First-principles data

Cs2H6KY [Fm-3m], gap: HSE06, wavelength: 589, thickness: 500
functional: r²SCAN with independent particles and HSE06's gap, at long wavelengths
long-wave refractive index by independent particles: 1.70
long-wave birefringence by independent particles: 0.000